| crystal | space group | case | theory | remark | ΔEf [eV atom⁻¹] |
|---|---|---|---|---|---|
| Ga2SbCl | R-3m, no. 166 | - | PBEsol | - | -0.2 |
| VW4C5 | P-6m2 | - | PBEsol | - | -0.2 |
| TiSi3O8 | I-42d, no. 122 | I-4 ordering | PBEsol | - | -2.9 |
| Hf2ZrTiS8 | I-42m, no. 121 | - | PBEsol | - | -1.3 |
| TiWTe4 | P-6m2, no. 187 | - | optB88-vdW | doubtful: it includes the strain energy of another functional's geometry | -0.3 |
| LuIn3O6 | R3, no. 146 | - | SevenNet-0+D3(BJ) (machine-learned potential) | - | -2.2 |
| ordered MoS1.5Te0.5 | P3m1, no. 156 | - | PBE+D3(BJ) | - | -0.8 |
| ZrSi3CGe3 | Pmm2 | - | PBE | doubtful: it includes the strain energy of another functional's geometry | 0.1 |
| Al2InGaO6 | P-6m2, no. 187 | - | MACE-MPA-0+D3(BJ) (machine-learned potential) | - | -2.2 |
| Ir4CoAl3 | P3m1, no. 156 | - | PBE | doubtful: it includes the strain energy of another functional's geometry | -0.4 |
| WSn3Se3Te5 | P3m1, no. 156 | - | vdW-DF-C09 | doubtful: it includes the strain energy of another functional's geometry | 0.0 |
| TiVCu3Pb3 | P4mm, no. 99 | - | PBE | doubtful: it includes the strain energy of another functional's geometry | 0.3 |